Crystal & Functional & Remark & Substitution energy (Hf taken from solid Hf, Al returned to solid Al) [eV] & Segregation energy (from the like site 5.8 Å deep, negative if this site is favored) [eV] \\
\hline
Hf in place of one Al atom 2.8 Å below the Al-terminated RuAl(100) surface & rev-vdW-DF2 & this method missed its lab check on pure metals & -0.33 & 0.12 \\